Within DFT (PBEsol), YSc3AlN5 (Cm) (+1% biaxial strain in the (010) plane, other dimensions held) is found to have a theoretical E$_g$ of 0.33 eV. Within HSE06 hybrid DFT, a sheet of Si (remark: doubtful) is found to have a workfunction of 4.65 eV. Ni2GeSi (Pmn21) (+2.4% uniaxial strain along [001], other dimensions held) was studied in DFT (PBE), where its D(E) averaged from about 0.2 eV below to about 0.2 eV above E$_F$ equals 0.309 states/eV per atom, its strain-induced change in total energy equals 4.843 meV/atom and its uniaxial normal stress (compression negative) equals 4.790 GPa. MgZnO$_2$ (R$\bar{3}$m, rhombohedral) ((0001)-plane biaxial strain: -1%) was studied in CHGNet 0.3.0 (machine-learned potential), where its strain-induced change in total energy equals 1.804 meV/atom and its avg. in-plane stress (+ = tension) equals -2.910 GPa.